* non-crystalline InGaZnO4, O atom (bonded to 2 In and 2 Ga; to 1 In and 2 Ga without the defect; 3.77 Å from the defect) at interstitial H (charge -1; as H on metal; nearest metals Zn at 1.6 Å, Zn at 1.7 Å, In at 3.2 Å, In at 3.2 Å and Ga at 3.3 Å): r²SCAN (remark: such values missed their lab check; a learned potential made the glass; usually not the lowest form at this charge) ¹⁷O quadrupole coupling C_Q (eQV_zz/h) -2.44 MHz, ηQ 0.63
* amorphous multicomponent oxide with In, Ga and Zn cations in a mole ratio of 1:1:4, O atom (bonded to 4 Zn; 3.36 Å from the defect) at an O vacancy holding two H (charge 0; as two H on metals; the missing O was bonded to 4 Zn; nearest metals Zn at 1.9 Å, Zn at 2.0 Å, Zn at 2.1 Å, Zn at 2.1 Å and Zn at 3.7 Å): HSE06 on r²SCAN geometries (remark: such values missed their lab check; a learned potential made the glass; includes a lasting rearrangement of the glass) ¹⁷O quadrupole coupling C_Q (eQV_zz/h) 3.24 MHz
* non-crystalline In2O3, O atom (bonded to 4 In at 2.11 to 2.22 Å), non-defective cell, melt-quench realization 4: LAK on r²SCAN geometries (remark: such values missed their lab check; a learned potential made the glass) ¹⁷O quadrupole coupling C_Q (eQV_zz/h) -1.86 MHz
* amorphous In-Ga-Zn oxide (In:Ga:Zn = 3:1:1), O atom (bonded to 1 In, 1 Ga and 1 Zn at 1.88 to 2.06 Å), defect-free, quenched sample 1: LAK on r²SCAN geometries (remark: such values missed their lab check; a learned potential made the glass) ¹⁷O quadrupole coupling C_Q (eQV_zz/h) 2.79 MHz
* amorphous In-Ga mixed oxide with a molar In-to-Ga ratio of 1:1, O atom (bonded to 2 In and 1 Ga at 1.95 to 2.07 Å), non-defective cell, melt-quench realization 1: r²SCAN with semicore states (remark: such values missed their lab check; a learned potential made the glass) ¹⁷O quadrupole coupling C_Q (eQV_zz/h) 5.62 MHz
* amorphous In-Ga mixed oxide with a molar In-to-Ga ratio of 3:1, O atom (bonded to 2 In and 1 Ga; 2.78 Å from the defect) at interstitial H (charge +1; as a hydroxyl; nearest metals In at 2.7 Å, In at 2.8 Å, In at 2.8 Å, Ga at 3.0 Å and In at 3.2 Å): LAK on r²SCAN geometries (remark: such values missed their lab check; a learned potential made the glass; includes a lasting rearrangement of the glass) ¹⁷O quadrupole coupling C_Q (eQV_zz/h) 4.26 MHz
* amorphous multicomponent oxide with In, Ga and Zn cations in a mole ratio of 10:1:1, O atom (bonded to 3 In at 2.00 to 2.15 Å), non-defective cell, melt-quench realization 1: r²SCAN with semicore states (remark: such values missed their lab check; a learned potential made the glass) ¹⁷O quadrupole coupling C_Q (eQV_zz/h) 4.94 MHz
* amorphous In-Zn oxide (In:Zn = 1:3), O atom (bonded to 1 In and 3 Zn at 1.93 to 2.15 Å), defect-free, quenched sample 1: HSE06 on r²SCAN geometries (remark: such values missed their lab check; a learned potential made the glass) ¹⁷O quadrupole coupling C_Q (eQV_zz/h) 1.90 MHz
* amorphous multicomponent oxide with In, Ga and Zn cations in a mole ratio of 3:2:1, O atom (bonded to 3 In and 1 Ga; 2.60 Å from the defect) at an O vacancy (charge 0; the missing O was bonded to 2 In and 2 Ga; nearest metals In at 2.1 Å, In at 2.1 Å, Ga at 2.1 Å, Ga at 2.4 Å and In at 3.5 Å): LAK on r²SCAN geometries (remark: such values missed their lab check; a learned potential made the glass) ¹⁷O quadrupole coupling C_Q (eQV_zz/h) -3.38 MHz
* non-crystalline Ga2O3, O atom (neighbours Ga at 1.90 Å (which has 4 O), Ga at 2.00 Å (4 O), Ga at 2.12 Å (4 O), Ga at 2.14 Å (5 O); 2.28 Å from the defect) at an O vacancy (charge 0; the missing O was bonded to 3 Ga; nearest metals Ga at 1.5 Å, Ga at 1.7 Å, Ga at 2.0 Å, Ga at 2.8 Å and Ga at 3.1 Å): HSE06 on r²SCAN geometries (remark: such values missed their lab check; a learned potential made the glass) ¹⁷O quadrupole coupling C_Q (eQV_zz/h) -3.89 MHz, ηQ 0.22
* amorphous In-Ga-Zn oxide (In:Ga:Zn = 4:2:3), O atom (bonded to 1 Ga and 2 Zn; 3.38 Å from the defect) at interstitial H (charge +1; as a hydroxyl; nearest metals Zn at 2.4 Å, In at 2.4 Å, In at 2.7 Å, In at 2.8 Å and In at 3.0 Å): HSE06 on r²SCAN geometries (remark: such values missed their lab check; a learned potential made the glass) ¹⁷O quadrupole coupling C_Q (eQV_zz/h) 4.87 MHz
* amorphous In-Ga-Zn oxide (In:Ga:Zn = 4:1:1), O atom (bonded to 2 In, 1 Ga and 1 Zn; to 1 In, 1 Ga and 1 Zn without the defect; 3.27 Å from the defect) at interstitial H (charge -1; as a hydroxyl; nearest metals Zn at 2.5 Å, In at 2.8 Å, In at 2.8 Å, Ga at 3.0 Å and Ga at 3.1 Å): r²SCAN (remark: such values missed their lab check; a learned potential made the glass; it may ionize in a larger cell; metals trap two of the electrons, and in HSE06 such forms are almost never as stable as charge +1) ¹⁷O quadrupole coupling C_Q (eQV_zz/h) -3.94 MHz, ηQ 0.04
* amorphous multicomponent oxide with In, Ga and Zn cations in a mole ratio of 2:1:3, O atom (bonded to 1 In and 3 Zn; 3.96 Å from the defect) at interstitial H (charge -1; as a hydroxyl; nearest metals Zn at 2.5 Å, Zn at 2.6 Å, In at 2.7 Å, In at 2.9 Å and Zn at 2.9 Å): r²SCAN (remark: such values missed their lab check; a learned potential made the glass; it may ionize in a larger cell; metals trap two of the electrons, and in HSE06 such forms are almost never as stable as charge +1) ¹⁷O quadrupole coupling C_Q (eQV_zz/h) -2.22 MHz, ηQ 0.59
* amorphous multicomponent oxide with In, Ga and Zn cations in a mole ratio of 1:3:2, O atom (bonded to 1 In and 2 Ga; 3.36 Å from the defect) at interstitial H (charge -1; as a hydroxyl; nearest metals Zn at 2.5 Å, In at 2.7 Å, Ga at 2.8 Å, In at 2.8 Å and In at 3.0 Å): LAK on r²SCAN geometries (remark: such values missed their lab check; a learned potential made the glass; metals trap two of the electrons, and in HSE06 such forms are almost never as stable as charge +1; includes a lasting rearrangement of the glass) ¹⁷O quadrupole coupling C_Q (eQV_zz/h) 4.14 MHz
* amorphous multicomponent oxide with In, Ga and Zn cations in a mole ratio of 5:1:6, O atom (bonded to 1 In and 3 Zn; 3.91 Å from the defect) at an O vacancy holding one H (charge +1; as H on metal; the missing O was bonded to 2 In and 2 Zn; nearest metals Zn at 2.2 Å, In at 2.2 Å, Zn at 2.6 Å, Zn at 2.6 Å and In at 2.7 Å): r²SCAN (remark: such values missed their lab check; a learned potential made the glass) ¹⁷O quadrupole coupling C_Q (eQV_zz/h) 2.71 MHz, ηQ 0.53
* amorphous multicomponent oxide with In, Ga and Zn cations in a mole ratio of 1:1:2, O atom (bonded to 1 In, 1 Ga and 2 Zn; 2.68 Å from the defect) at an O vacancy (charge 0; the missing O was bonded to 2 In and 2 Zn; nearest metals Zn at 1.7 Å, In at 2.0 Å, In at 2.1 Å, Zn at 2.4 Å and In at 3.2 Å): LAK on r²SCAN geometries (remark: such values missed their lab check; a learned potential made the glass) ¹⁷O quadrupole coupling C_Q (eQV_zz/h) -3.26 MHz
* amorphous multicomponent oxide with In, Ga and Zn cations in a mole ratio of 3:1:2, O atom (bonded to 3 In and 1 Zn; 3.45 Å from the defect) at interstitial H (charge +1; as a hydroxyl; nearest metals In at 2.6 Å, In at 2.6 Å, In at 2.7 Å, In at 3.1 Å and In at 3.3 Å): r²SCAN (remark: such values missed their lab check; a learned potential made the glass) ¹⁷O quadrupole coupling C_Q (eQV_zz/h) 0.66 MHz, ηQ 0.19
* amorphous In-Ga-Zn oxide (In:Ga:Zn = 2:1:1), O atom (bonded to 3 In and 1 Ga; 2.92 Å from the defect) at interstitial H (charge -1; as a hydroxyl; nearest metals Zn at 2.3 Å, In at 2.6 Å, In at 2.7 Å, In at 3.0 Å and In at 3.0 Å): r²SCAN (remark: such values missed their lab check; a learned potential made the glass; it may ionize in a larger cell; metals trap two of the electrons, and in HSE06 such forms are almost never as stable as charge +1) ¹⁷O quadrupole coupling C_Q (eQV_zz/h) -2.22 MHz, ηQ 0.53
* amorphous In-Zn mixed oxide with a molar In-to-Zn ratio of 1:5, O atom (bonded to 2 In and 2 Zn at 2.06 to 2.11 Å), non-defective cell, melt-quench realization 1: HSE06 on r²SCAN geometries (remark: such values missed their lab check; a learned potential made the glass) ¹⁷O quadrupole coupling C_Q (eQV_zz/h) -2.54 MHz
* amorphous In-Zn mixed oxide with a molar In-to-Zn ratio of 2:1, O atom (bonded to 4 In; 3.26 Å from the defect) at an O vacancy holding two H (charge +2; as one H on metal and a hydroxyl; the missing O was bonded to 4 In; nearest metals In at 2.1 Å, In at 2.2 Å, In at 2.7 Å, In at 3.1 Å and In at 3.5 Å): HSE06 on r²SCAN geometries (remark: such values missed their lab check; a learned potential made the glass) ¹⁷O quadrupole coupling C_Q (eQV_zz/h) 1.70 MHz